Relaxed structures from a DFT study of adsorbed atomic H on the (111) surface of Co (Fm-3m); unreconstructed, with the B step (close-packed, with a triangular microfacet), on the vicinal (332) surface with terraces 11.3 Å wide, one H per 7.3 Å of step

They can include metastable forms, forms that only their symmetry keeps from distorting, and reference structures, such as a clean host or a free molecule. Many lattices were held, and may come from another functional.

A slab (81 Co and 1 H atoms, net moment 134.5 μB), relaxed in PBEsol with the first 39 atoms held:
82
Lattice="7.3446 0 0 0 11.4832 0 0 0 23.6" pbc="T T F"
Co 1.224 7.307 5.502
Co 3.672 7.307 5.502
Co 6.121 7.307 5.502
Co 0 9.395 5.871
Co 2.448 9.395 5.871
Co 4.896 9.395 5.871
Co 1.224 0 6.24
Co 3.672 0 6.24
Co 6.121 0 6.24
Co 0 2.088 6.609
Co 2.448 2.088 6.609
Co 4.896 2.088 6.609
Co 1.224 4.176 6.978
Co 3.672 4.176 6.978
Co 6.121 4.176 6.978
Co 0 6.264 7.347
Co 2.448 6.264 7.347
Co 4.896 6.264 7.347
Co 1.224 8.351 7.716
Co 3.672 8.351 7.716
Co 6.121 8.351 7.716
Co 0 10.439 8.086
Co 2.448 10.439 8.086
Co 4.896 10.439 8.086
Co 1.224 1.044 8.455
Co 3.672 1.044 8.455
Co 6.121 1.044 8.455
Co 0 3.132 8.824
Co 2.448 3.132 8.824
Co 4.896 3.132 8.824
Co 1.224 5.22 9.193
Co 3.672 5.22 9.193
Co 6.121 5.22 9.193
Co 0 7.307 9.562
Co 2.448 7.307 9.562
Co 4.896 7.307 9.562
Co 1.224 9.395 9.931
Co 3.672 9.395 9.931
Co 6.121 9.395 9.931
Co 0 0.004 10.297
Co 2.449 0.004 10.297
Co 4.896 0.004 10.294
Co 1.224 2.097 10.667
Co 3.672 2.097 10.668
Co 6.121 2.097 10.668
Co 0 4.2 11.057
Co 2.448 4.2 11.057
Co 4.896 4.198 11.056
Co 1.224 6.283 11.431
Co 3.672 6.279 11.429
Co 6.121 6.279 11.429
Co 2.451 8.356 11.806
Co 4.896 8.357 11.803
Co 7.342 8.356 11.806
Co 1.224 10.441 12.163
Co 3.673 10.438 12.159
Co 6.12 10.438 12.159
Co 0.001 1.042 12.525
Co 2.447 1.042 12.525
Co 4.896 1.037 12.524
Co 1.224 3.138 12.892
Co 3.674 3.138 12.894
Co 6.119 3.138 12.894
Co 2.45 5.248 13.303
Co 4.896 5.245 13.301
Co 7.343 5.248 13.303
Co 1.224 7.314 13.606
Co 3.674 7.326 13.601
Co 6.119 7.326 13.601
Co 4.896 9.41 13.939
Co 2.456 9.401 13.971
Co 7.337 9.401 13.971
Co 1.224 0.004 14.337
Co 3.677 0.006 14.313
Co 6.116 0.006 14.313
Co 0.001 2.072 14.672
Co 2.448 2.072 14.672
Co 4.896 2.076 14.678
Co 1.224 4.113 14.995
Co 3.672 4.115 14.997
Co 6.121 4.115 14.997
H 1.224 9.923 15.068

A slab (81 Co and 1 H atoms, net moment 134.4 μB), relaxed in PBEsol with the first 39 atoms held:
82
Lattice="7.3446 0 0 0 11.4832 0 0 0 23.6" pbc="T T F"
Co 1.224 7.307 5.502
Co 3.672 7.307 5.502
Co 6.121 7.307 5.502
Co 0 9.395 5.871
Co 2.448 9.395 5.871
Co 4.896 9.395 5.871
Co 1.224 0 6.24
Co 3.672 0 6.24
Co 6.121 0 6.24
Co 0 2.088 6.609
Co 2.448 2.088 6.609
Co 4.896 2.088 6.609
Co 1.224 4.176 6.978
Co 3.672 4.176 6.978
Co 6.121 4.176 6.978
Co 0 6.264 7.347
Co 2.448 6.264 7.347
Co 4.896 6.264 7.347
Co 1.224 8.351 7.716
Co 3.672 8.351 7.716
Co 6.121 8.351 7.716
Co 0 10.439 8.086
Co 2.448 10.439 8.086
Co 4.896 10.439 8.086
Co 1.224 1.044 8.455
Co 3.672 1.044 8.455
Co 6.121 1.044 8.455
Co 0 3.132 8.824
Co 2.448 3.132 8.824
Co 4.896 3.132 8.824
Co 1.224 5.22 9.193
Co 3.672 5.22 9.193
Co 6.121 5.22 9.193
Co 0 7.307 9.562
Co 2.448 7.307 9.562
Co 4.896 7.307 9.562
Co 1.224 9.395 9.931
Co 3.672 9.395 9.931
Co 6.121 9.395 9.931
Co 0 0.004 10.3
Co 2.447 0.004 10.295
Co 4.897 0.004 10.295
Co 1.224 2.097 10.668
Co 3.672 2.097 10.667
Co 6.12 2.097 10.668
Co 0 4.201 11.056
Co 2.448 4.199 11.056
Co 4.897 4.199 11.056
Co 1.224 6.281 11.431
Co 3.672 6.279 11.43
Co 6.121 6.281 11.431
Co 0 8.357 11.81
Co 2.45 8.356 11.805
Co 4.895 8.356 11.805
Co 1.225 10.438 12.165
Co 3.672 10.439 12.158
Co 6.12 10.438 12.165
Co 0 1.039 12.529
Co 2.446 1.038 12.526
Co 4.898 1.038 12.526
Co 1.223 3.139 12.892
Co 3.672 3.137 12.893
Co 6.122 3.139 12.892
Co 0 5.25 13.304
Co 2.448 5.246 13.302
Co 4.896 5.246 13.302
Co 1.226 7.323 13.604
Co 3.672 7.318 13.606
Co 6.118 7.323 13.604
Co 2.455 9.406 13.947
Co 4.89 9.406 13.947
Co 0 9.394 13.968
Co 1.232 0.004 14.337
Co 3.672 0.002 14.31
Co 6.113 0.004 14.337
Co 0 2.083 14.677
Co 2.448 2.073 14.673
Co 4.896 2.073 14.673
Co 1.226 4.116 14.997
Co 3.672 4.115 14.997
Co 6.118 4.116 14.997
H 0 10.625 15.176

A slab (81 Co and 1 H atoms, net moment 134.3 μB), relaxed in PBEsol with the first 39 atoms held:
82
Lattice="7.3446 0 0 0 11.4832 0 0 0 23.6" pbc="T T F"
Co 1.224 7.307 5.502
Co 3.672 7.307 5.502
Co 6.121 7.307 5.502
Co 0 9.395 5.871
Co 2.448 9.395 5.871
Co 4.896 9.395 5.871
Co 1.224 0 6.24
Co 3.672 0 6.24
Co 6.121 0 6.24
Co 0 2.088 6.609
Co 2.448 2.088 6.609
Co 4.896 2.088 6.609
Co 1.224 4.176 6.978
Co 3.672 4.176 6.978
Co 6.121 4.176 6.978
Co 0 6.264 7.347
Co 2.448 6.264 7.347
Co 4.896 6.264 7.347
Co 1.224 8.351 7.716
Co 3.672 8.351 7.716
Co 6.121 8.351 7.716
Co 0 10.439 8.086
Co 2.448 10.439 8.086
Co 4.896 10.439 8.086
Co 1.224 1.044 8.455
Co 3.672 1.044 8.455
Co 6.121 1.044 8.455
Co 0 3.132 8.824
Co 2.448 3.132 8.824
Co 4.896 3.132 8.824
Co 1.224 5.22 9.193
Co 3.672 5.22 9.193
Co 6.121 5.22 9.193
Co 0 7.307 9.562
Co 2.448 7.307 9.562
Co 4.896 7.307 9.562
Co 1.224 9.395 9.931
Co 3.672 9.395 9.931
Co 6.121 9.395 9.931
Co 0 0.004 10.295
Co 2.448 0.004 10.295
Co 4.897 0.004 10.295
Co 1.223 2.099 10.668
Co 3.672 2.096 10.666
Co 6.122 2.099 10.668
Co 0 4.207 11.062
Co 2.448 4.198 11.055
Co 4.896 4.198 11.055
Co 1.226 6.282 11.431
Co 3.672 6.279 11.423
Co 6.119 6.282 11.431
Co 0 8.357 11.807
Co 2.448 8.357 11.809
Co 4.897 8.357 11.809
Co 1.224 10.441 12.161
Co 3.672 10.44 12.161
Co 6.121 10.441 12.161
Co 0 1.038 12.525
Co 2.448 1.037 12.524
Co 4.897 1.037 12.524
Co 1.223 3.138 12.895
Co 3.672 3.134 12.894
Co 6.122 3.138 12.895
Co 0 5.244 13.324
Co 2.454 5.242 13.291
Co 4.891 5.242 13.291
Co 1.236 7.34 13.622
Co 3.672 7.322 13.597
Co 6.109 7.34 13.622
Co 0 9.419 13.951
Co 2.451 9.414 13.952
Co 4.893 9.414 13.952
Co 1.226 0.003 14.316
Co 3.672 0.006 14.316
Co 6.119 0.003 14.316
H 0 6.475 14.488
Co 0 2.065 14.68
Co 2.448 2.07 14.678
Co 4.897 2.07 14.678
Co 1.232 4.097 15.006
Co 3.672 4.111 14.994
Co 6.113 4.097 15.006

A slab (81 Co and 1 H atoms, net moment 134.3 μB), relaxed in PBEsol with the first 39 atoms held:
82
Lattice="7.3446 0 0 0 11.4832 0 0 0 23.6" pbc="T T F"
Co 1.224 7.307 5.502
Co 3.672 7.307 5.502
Co 6.121 7.307 5.502
Co 0 9.395 5.871
Co 2.448 9.395 5.871
Co 4.896 9.395 5.871
Co 1.224 0 6.24
Co 3.672 0 6.24
Co 6.121 0 6.24
Co 0 2.088 6.609
Co 2.448 2.088 6.609
Co 4.896 2.088 6.609
Co 1.224 4.176 6.978
Co 3.672 4.176 6.978
Co 6.121 4.176 6.978
Co 0 6.264 7.347
Co 2.448 6.264 7.347
Co 4.896 6.264 7.347
Co 1.224 8.351 7.716
Co 3.672 8.351 7.716
Co 6.121 8.351 7.716
Co 0 10.439 8.086
Co 2.448 10.439 8.086
Co 4.896 10.439 8.086
Co 1.224 1.044 8.455
Co 3.672 1.044 8.455
Co 6.121 1.044 8.455
Co 0 3.132 8.824
Co 2.448 3.132 8.824
Co 4.896 3.132 8.824
Co 1.224 5.22 9.193
Co 3.672 5.22 9.193
Co 6.121 5.22 9.193
Co 0 7.307 9.562
Co 2.448 7.307 9.562
Co 4.896 7.307 9.562
Co 1.224 9.395 9.931
Co 3.672 9.395 9.931
Co 6.121 9.395 9.931
Co 0 0.004 10.295
Co 2.448 0.004 10.295
Co 4.896 0.004 10.295
Co 1.224 2.096 10.665
Co 3.671 2.098 10.667
Co 6.122 2.098 10.667
Co -0.001 4.202 11.057
Co 2.449 4.202 11.057
Co 4.896 4.2 11.056
Co 1.224 6.283 11.431
Co 3.673 6.283 11.428
Co 6.119 6.283 11.428
Co 0.001 8.355 11.81
Co 2.448 8.355 11.81
Co 4.896 8.355 11.81
Co 1.224 10.441 12.162
Co 3.673 10.439 12.161
Co 6.12 10.439 12.161
Co 2.451 1.035 12.523
Co 4.896 1.038 12.523
Co 7.342 1.035 12.523
Co 1.224 3.133 12.884
Co 3.673 3.135 12.895
Co 6.12 3.135 12.895
Co 4.896 5.248 13.301
Co 0.001 5.256 13.294
Co 2.447 5.256 13.294
Co 1.224 7.323 13.616
Co 3.674 7.324 13.614
Co 6.119 7.324 13.614
Co 2.451 9.407 13.952
Co 4.896 9.408 13.953
Co 7.342 9.407 13.952
Co 3.673 0.005 14.311
Co 6.12 0.005 14.311
Co 1.224 11.476 14.314
Co 2.45 2.068 14.698
Co 4.896 2.074 14.67
Co 7.343 2.068 14.698
Co 1.224 4.114 14.982
Co 3.68 4.121 14.992
Co 6.113 4.121 14.992
H 1.224 2.574 15.808

A slab (81 Co and 1 H atoms, net moment 134.3 μB), relaxed in PBEsol with the first 39 atoms held:
82
Lattice="7.3446 0 0 0 11.4832 0 0 0 23.6" pbc="T T F"
Co 1.224 7.307 5.502
Co 3.672 7.307 5.502
Co 6.121 7.307 5.502
Co 0 9.395 5.871
Co 2.448 9.395 5.871
Co 4.896 9.395 5.871
Co 1.224 0 6.24
Co 3.672 0 6.24
Co 6.121 0 6.24
Co 0 2.088 6.609
Co 2.448 2.088 6.609
Co 4.896 2.088 6.609
Co 1.224 4.176 6.978
Co 3.672 4.176 6.978
Co 6.121 4.176 6.978
Co 0 6.264 7.347
Co 2.448 6.264 7.347
Co 4.896 6.264 7.347
Co 1.224 8.351 7.716
Co 3.672 8.351 7.716
Co 6.121 8.351 7.716
Co 0 10.439 8.086
Co 2.448 10.439 8.086
Co 4.896 10.439 8.086
Co 1.224 1.044 8.455
Co 3.672 1.044 8.455
Co 6.121 1.044 8.455
Co 0 3.132 8.824
Co 2.448 3.132 8.824
Co 4.896 3.132 8.824
Co 1.224 5.22 9.193
Co 3.672 5.22 9.193
Co 6.121 5.22 9.193
Co 0 7.307 9.562
Co 2.448 7.307 9.562
Co 4.896 7.307 9.562
Co 1.224 9.395 9.931
Co 3.672 9.395 9.931
Co 6.121 9.395 9.931
Co 0 0.005 10.294
Co 2.448 0.005 10.294
Co 4.896 0.005 10.294
Co 1.224 2.099 10.668
Co 3.672 2.098 10.669
Co 6.121 2.098 10.669
Co 2.449 4.204 11.063
Co 4.896 4.201 11.058
Co 7.344 4.204 11.063
Co 1.224 6.284 11.43
Co 3.673 6.28 11.431
Co 6.12 6.28 11.431
Co 2.45 8.364 11.8
Co 4.896 8.362 11.802
Co 7.343 8.364 11.8
Co 1.224 10.442 12.16
Co 3.673 10.445 12.159
Co 6.12 10.445 12.159
Co 0 1.038 12.525
Co 2.448 1.038 12.525
Co 4.896 1.039 12.524
Co 1.224 3.134 12.894
Co 3.672 3.138 12.896
Co 6.121 3.138 12.896
Co 4.896 5.246 13.305
Co 2.459 5.261 13.329
Co 7.334 5.261 13.329
Co 3.681 7.34 13.597
Co 6.112 7.34 13.597
Co 1.224 7.363 13.604
Co 2.451 9.418 13.947
Co 4.896 9.418 13.949
Co 7.342 9.418 13.947
Co 1.224 0.001 14.318
Co 3.675 0.001 14.317
Co 6.118 0.001 14.317
H 1.224 5.813 14.467
Co 0 2.061 14.682
Co 2.449 2.061 14.682
Co 4.896 2.067 14.677
Co 1.224 4.073 15.013
Co 3.68 4.095 15.007
Co 6.113 4.095 15.007

A slab (81 Co and 1 H atoms, net moment 134.2 μB), relaxed in PBEsol with the first 39 atoms held:
82
Lattice="7.3446 0 0 0 11.4832 0 0 0 23.6" pbc="T T F"
Co 1.224 7.307 5.502
Co 3.672 7.307 5.502
Co 6.121 7.307 5.502
Co 0 9.395 5.871
Co 2.448 9.395 5.871
Co 4.896 9.395 5.871
Co 1.224 0 6.24
Co 3.672 0 6.24
Co 6.121 0 6.24
Co 0 2.088 6.609
Co 2.448 2.088 6.609
Co 4.896 2.088 6.609
Co 1.224 4.176 6.978
Co 3.672 4.176 6.978
Co 6.121 4.176 6.978
Co 0 6.264 7.347
Co 2.448 6.264 7.347
Co 4.896 6.264 7.347
Co 1.224 8.351 7.716
Co 3.672 8.351 7.716
Co 6.121 8.351 7.716
Co 0 10.439 8.086
Co 2.448 10.439 8.086
Co 4.896 10.439 8.086
Co 1.224 1.044 8.455
Co 3.672 1.044 8.455
Co 6.121 1.044 8.455
Co 0 3.132 8.824
Co 2.448 3.132 8.824
Co 4.896 3.132 8.824
Co 1.224 5.22 9.193
Co 3.672 5.22 9.193
Co 6.121 5.22 9.193
Co 0 7.307 9.562
Co 2.448 7.307 9.562
Co 4.896 7.307 9.562
Co 1.224 9.395 9.931
Co 3.672 9.395 9.931
Co 6.121 9.395 9.931
Co 0 0.005 10.296
Co 2.448 0.004 10.295
Co 4.896 0.004 10.295
Co 1.224 2.097 10.669
Co 3.672 2.097 10.666
Co 6.121 2.097 10.669
Co 0 4.202 11.058
Co 2.448 4.202 11.057
Co 4.896 4.202 11.057
Co 1.225 6.282 11.432
Co 3.672 6.287 11.42
Co 6.12 6.282 11.432
Co 0 8.355 11.811
Co 2.447 8.356 11.809
Co 4.898 8.356 11.809
Co 1.223 10.439 12.162
Co 3.672 10.438 12.16
Co 6.121 10.439 12.162
Co 0 1.039 12.532
Co 2.448 1.037 12.524
Co 4.896 1.037 12.524
Co 1.226 3.135 12.893
Co 3.672 3.137 12.888
Co 6.119 3.135 12.893
Co 0 5.249 13.299
Co 2.449 5.249 13.3
Co 4.896 5.249 13.3
Co 1.224 7.324 13.614
Co 3.672 7.321 13.611
Co 6.121 7.324 13.614
Co 0 9.409 13.954
Co 2.449 9.406 13.953
Co 4.896 9.406 13.953
Co 1.224 0.002 14.315
Co 6.121 0.002 14.315
Co 3.672 11.479 14.313
Co 0 2.069 14.701
Co 2.453 2.071 14.672
Co 4.892 2.071 14.672
Co 1.244 4.118 15.001
Co 3.672 4.116 14.986
Co 6.101 4.118 15.001
H 0 3.337 15.903

A slab (81 Co and 1 H atoms, net moment 134.3 μB), relaxed in PBEsol with the first 39 atoms held:
82
Lattice="7.3446 0 0 0 11.4832 0 0 0 23.6" pbc="T T F"
Co 1.224 7.307 5.502
Co 3.672 7.307 5.502
Co 6.121 7.307 5.502
Co 0 9.395 5.871
Co 2.448 9.395 5.871
Co 4.896 9.395 5.871
Co 1.224 0 6.24
Co 3.672 0 6.24
Co 6.121 0 6.24
Co 0 2.088 6.609
Co 2.448 2.088 6.609
Co 4.896 2.088 6.609
Co 1.224 4.176 6.978
Co 3.672 4.176 6.978
Co 6.121 4.176 6.978
Co 0 6.264 7.347
Co 2.448 6.264 7.347
Co 4.896 6.264 7.347
Co 1.224 8.351 7.716
Co 3.672 8.351 7.716
Co 6.121 8.351 7.716
Co 0 10.439 8.086
Co 2.448 10.439 8.086
Co 4.896 10.439 8.086
Co 1.224 1.044 8.455
Co 3.672 1.044 8.455
Co 6.121 1.044 8.455
Co 0 3.132 8.824
Co 2.448 3.132 8.824
Co 4.896 3.132 8.824
Co 1.224 5.22 9.193
Co 3.672 5.22 9.193
Co 6.121 5.22 9.193
Co 0 7.307 9.562
Co 2.448 7.307 9.562
Co 4.896 7.307 9.562
Co 1.224 9.395 9.931
Co 3.672 9.395 9.931
Co 6.121 9.395 9.931
Co 0 0.004 10.295
Co 2.448 0.004 10.294
Co 4.897 0.004 10.294
Co 1.223 2.098 10.669
Co 3.672 2.095 10.665
Co 6.121 2.098 10.669
Co 0 4.205 11.067
Co 2.448 4.2 11.056
Co 4.897 4.2 11.056
Co 1.222 6.28 11.434
Co 3.672 6.283 11.423
Co 6.123 6.28 11.434
Co 0 8.362 11.802
Co 2.449 8.357 11.805
Co 4.896 8.357 11.805
Co 1.224 10.441 12.162
Co 3.672 10.441 12.161
Co 6.12 10.441 12.162
Co 0 1.039 12.526
Co 2.448 1.038 12.525
Co 4.897 1.038 12.525
Co 1.224 3.136 12.896
Co 3.672 3.134 12.889
Co 6.12 3.136 12.896
Co 2.453 5.244 13.295
Co 4.892 5.244 13.295
Co 0 5.275 13.326
Co 1.232 7.345 13.6
Co 3.672 7.323 13.605
Co 6.112 7.345 13.6
Co 0 9.414 13.95
Co 2.45 9.414 13.952
Co 4.894 9.414 13.952
Co 1.225 0.002 14.317
Co 6.119 0.002 14.317
Co 3.672 11.48 14.317
Co 0 2.07 14.683
Co 2.45 2.068 14.677
Co 4.895 2.068 14.677
Co 1.246 4.104 15.01
Co 3.672 4.101 14.99
Co 6.098 4.104 15.01
H 0 5.295 15.053

A slab (81 Co and 1 H atoms, net moment 134.4 μB), relaxed in PBEsol with the first 39 atoms held:
82
Lattice="7.3446 0 0 0 11.4832 0 0 0 23.6" pbc="T T F"
Co 1.224 7.307 5.502
Co 3.672 7.307 5.502
Co 6.121 7.307 5.502
Co 0 9.395 5.871
Co 2.448 9.395 5.871
Co 4.896 9.395 5.871
Co 1.224 0 6.24
Co 3.672 0 6.24
Co 6.121 0 6.24
Co 0 2.088 6.609
Co 2.448 2.088 6.609
Co 4.896 2.088 6.609
Co 1.224 4.176 6.978
Co 3.672 4.176 6.978
Co 6.121 4.176 6.978
Co 0 6.264 7.347
Co 2.448 6.264 7.347
Co 4.896 6.264 7.347
Co 1.224 8.351 7.716
Co 3.672 8.351 7.716
Co 6.121 8.351 7.716
Co 0 10.439 8.086
Co 2.448 10.439 8.086
Co 4.896 10.439 8.086
Co 1.224 1.044 8.455
Co 3.672 1.044 8.455
Co 6.121 1.044 8.455
Co 0 3.132 8.824
Co 2.448 3.132 8.824
Co 4.896 3.132 8.824
Co 1.224 5.22 9.193
Co 3.672 5.22 9.193
Co 6.121 5.22 9.193
Co 0 7.307 9.562
Co 2.448 7.307 9.562
Co 4.896 7.307 9.562
Co 1.224 9.395 9.931
Co 3.672 9.395 9.931
Co 6.121 9.395 9.931
Co 0 0.007 10.297
Co 2.449 0.007 10.297
Co 4.896 0.006 10.296
Co 1.224 2.102 10.668
Co 3.673 2.101 10.669
Co 6.12 2.101 10.669
Co 0 4.206 11.057
Co 2.448 4.206 11.057
Co 4.896 4.206 11.056
Co 1.224 6.286 11.433
Co 3.673 6.286 11.428
Co 6.12 6.286 11.428
Co 0 8.36 11.812
Co 2.448 8.36 11.812
Co 4.896 8.364 11.801
Co 1.224 10.447 12.167
Co 3.67 10.446 12.164
Co 6.122 10.446 12.164
Co 0.001 1.047 12.526
Co 2.447 1.047 12.526
Co 4.896 1.046 12.525
Co 1.224 3.145 12.893
Co 3.673 3.142 12.892
Co 6.12 3.142 12.892
Co 2.451 5.256 13.299
Co 4.896 5.252 13.3
Co 7.341 5.256 13.299
Co 1.224 7.314 13.632
Co 3.679 7.331 13.602
Co 6.114 7.331 13.602
Co 4.896 9.418 13.944
Co 2.458 9.42 13.975
Co 7.335 9.42 13.975
Co 1.224 0.019 14.32
Co 3.673 0.01 14.315
Co 6.119 0.01 14.315
Co 2.449 2.081 14.678
Co 4.896 2.081 14.68
Co 7.343 2.081 14.678
H 1.224 8.563 14.816
Co 1.224 4.121 14.994
Co 3.672 4.119 14.994
Co 6.121 4.119 14.994

A slab (81 Co and 1 H atoms, net moment 134.2 μB), relaxed in PBEsol with the first 39 atoms held:
82
Lattice="7.3446 0 0 0 11.4832 0 0 0 23.6" pbc="T T F"
Co 1.224 7.307 5.502
Co 3.672 7.307 5.502
Co 6.121 7.307 5.502
Co 0 9.395 5.871
Co 2.448 9.395 5.871
Co 4.896 9.395 5.871
Co 1.224 0 6.24
Co 3.672 0 6.24
Co 6.121 0 6.24
Co 0 2.088 6.609
Co 2.448 2.088 6.609
Co 4.896 2.088 6.609
Co 1.224 4.176 6.978
Co 3.672 4.176 6.978
Co 6.121 4.176 6.978
Co 0 6.264 7.347
Co 2.448 6.264 7.347
Co 4.896 6.264 7.347
Co 1.224 8.351 7.716
Co 3.672 8.351 7.716
Co 6.121 8.351 7.716
Co 0 10.439 8.086
Co 2.448 10.439 8.086
Co 4.896 10.439 8.086
Co 1.224 1.044 8.455
Co 3.672 1.044 8.455
Co 6.121 1.044 8.455
Co 0 3.132 8.824
Co 2.448 3.132 8.824
Co 4.896 3.132 8.824
Co 1.224 5.22 9.193
Co 3.672 5.22 9.193
Co 6.121 5.22 9.193
Co 0 7.307 9.562
Co 2.448 7.307 9.562
Co 4.896 7.307 9.562
Co 1.224 9.395 9.931
Co 3.672 9.395 9.931
Co 6.121 9.395 9.931
Co 0 0.008 10.296
Co 2.448 0.009 10.298
Co 4.896 0.008 10.296
Co 1.225 2.102 10.67
Co 3.671 2.102 10.67
Co 6.121 2.101 10.667
Co 0 4.207 11.057
Co 2.448 4.207 11.059
Co 4.896 4.207 11.057
Co 1.223 6.286 11.429
Co 3.673 6.286 11.429
Co 6.121 6.29 11.419
Co 0.001 8.365 11.804
Co 2.448 8.365 11.806
Co 4.896 8.365 11.804
Co 1.225 10.446 12.164
Co 3.672 10.446 12.164
Co 6.121 10.446 12.161
Co 0 1.044 12.525
Co 2.448 1.045 12.537
Co 4.896 1.044 12.525
Co 1.224 3.141 12.894
Co 3.673 3.141 12.894
Co 6.121 3.142 12.889
Co 0.001 5.256 13.299
Co 2.448 5.256 13.299
Co 4.896 5.256 13.299
Co 1.224 7.333 13.607
Co 3.673 7.333 13.607
Co 6.121 7.33 13.602
Co 2.448 9.415 13.953
Co 4.898 9.414 13.951
Co 7.343 9.414 13.951
Co 1.223 0.008 14.318
Co 3.673 0.008 14.318
Co 6.121 0.004 14.315
Co 2.448 2.077 14.706
Co 4.901 2.077 14.673
Co 7.34 2.077 14.673
Co 1.203 4.124 15.002
Co 3.694 4.124 15.002
Co 6.121 4.122 14.985
H 2.448 3.351 15.903
